DFT results

PET-MAD-S 1.6 (machine-learned potential) run on B2 ruthenium aluminide (Pm-3m, cubic) (remark: without LO-TO splitting) finished: highest-frequency Γ mode without LO–TO splitting = 320 cm^-1
MACE-MPA-0 (machine-learned potential) run on ZrNb5CN5 (P4mm, tetragonal) finished: C44 = 44.50 GPa
GGA-PBE run on NiAs-type IrSn, uniaxial strain ε = +3% along [1-100] finished: mean ε_trans = -1.126 %
MACE-MPA-0 (machine-learned potential) run on PbSi5N8 (R-3m, rhombohedral) finished: modulus of rigidity (Hill average) = 164.8 GPa, Hill-averaged Young's modulus = 396.3 GPa, C11 = 505.8 GPa, C12 = 128.2 GPa, C13 = 88.91 GPa, C33 = 396.0 GPa
GLLB-SC run on MgCdSSe (P3m1, trigonal), uniaxial strain ε = +1.2% along [11-20] finished: directionally averaged hole effective mass (harmonic mean) = 0.562 m0
SevenNet-0 (machine-learned potential) run on Ti4V2CN (P-3m1, trigonal) finished: bulk modulus K = 154 GPa
r²SCAN run on alpha-cristobalite silica (P41212, tetragonal) (remark: doubtful: it includes the strain energy of another functional's geometry) finished: enthalpy of formation = -3.04 eV atom⁻¹; vs experiment: formation enthalpy -907.8 kJ/mol, or -3.136 eV/atom (alpha cristobalite, 298 K)
r²SCAN run on SrPb3 (Pm-3m, cubic), biaxially strained by +3% in the (111) plane, cell otherwise fixed finished: average nearest-neighbour interatomic distance = 3.578 Å, smallest first-neighbour distance of lead = 3.578 Å, maximum distance from Pb to its first-shell neighbors = 3.649 Å
GGA-PBE run on lithium niobite (P63/mmc, hexagonal), under biaxial strain of -0.5% in the (0001) plane finished: out-of-plane strain ε_⊥ for the (0001) orientation = 0.157 %
GGA-PBE run on ordered In0.5Al0.5P (P-4m2, tetragonal) finished: mean atomic volume = 23.4 Å3/atom
MACE-MPA-0 (machine-learned potential) run on zinc metavanadate (C2, monoclinic), biaxially strained by +2.25% in the (001) plane, cell otherwise fixed finished: ΔE vs. the undeformed cell = 7.956 meV per atom, mean biaxial stress (tension positive) = 3.584 GPa
GGA-PBE run on orthorhombic platinum silicide finished: D(E) averaged from about 0.4 eV below to about 0.4 eV above E_F = 0.243 states/eV per atom